Formula, Case, Functional, Remark, Result
amorphous phase of HfO₂, "reaction Hf-O + H2 → Hf-H + H-O of one molecule with one Hf-O bond, at one 2.17 Å bond picked as typical, with the attacked Hf bonded to 7 O, and the leaving O to 4 Hf at angles of 101°, 106° and 130° to the bond", transition-state theory on r2SCAN+rVV10, "not checked against measurements; a learned potential made the glass; rough, as the saddle's unstable mode wasn't resolved; the attacked bond doesn't fully break; no tunnelling or back reaction", "log10 of the attempt frequency in s⁻¹ at 25 °C, including the zero-point energy factor 12.0; log10 of the attempt frequency in s⁻¹ at 400 °C, including the zero-point energy factor 12.2; log10 of the attempt frequency in s⁻¹ at 900 °C, including the zero-point energy factor 12.1"
InGaZnO₄ (amorphous), "O atom (bonded to 1 In and 2 Ga; 2.63 Å from the defect) at an O vacancy (charge +2; the missing O was bonded to 2 Ga and 1 Zn; nearest metals Zn at 1.6 Å, Ga at 2.3 Å, Ga at 2.3 Å, Ga at 2.6 Å and Ga at 3.2 Å)", HSE06 on r2SCAN geometries, such values missed their lab check; a learned potential made the glass, ¹⁷O quadrupolar coupling constant C_Q 4.97 MHz
amorphous SiO₂ with 4.1 OH/nm², "band of the symmetric C-H stretch of CH3 bonded to N (2 modes per cell) at the reacting site before the step O-H* + O-SiMe2(NMe2)* → (O)2SiMe2* + HNMe2 (earlier: SiMe2(NMe2)2 binds at O-H and loses NMe2 as HNMe2), 1.5 nm² cell", rev-vdW-DF2, "one small patch, and a learned potential made the glass", bond length averaged over the stretching bonds 1.107 Å
the reaction HCOOH* → HCO* + OH* on Ru(0001) precovered with 1.3 PhEt per nm², "1.59 nm² cell, PhEt: ethylbenzene", harmonic transition-state theory on optB88-vdW//rev-vdW-DF2, the same calculation in rev-vdW-DF2 missed its lab check on clean surfaces' barriers, log10 kf(200 °C) in s⁻¹ 10.4; log10 kf(300 °C) in s⁻¹ 10.7; log10 kf(400 °C) in s⁻¹ 10.9
Si-I, "interstitial Nb atom (Nbᵢ), charge 0, spin 1/2, about C3v symmetry, nucleus: Si with 4 Si at 2.32 to 2.48 Å and 1 Nb at 2.46 Å, 2.46 Å from the atom with the most spin, mean of 3 alike", PBEsol on HSE06 geometries, "sensitive to the k-mesh; rough, as it's sensitive to the k-mesh; the isotropic part lacks core polarization", isotropic HFCC of ²⁹Si 0.18 MHz; axial component b of the ²⁹Si hyperfine tensor (A∥ = a + 2b) -1.05 MHz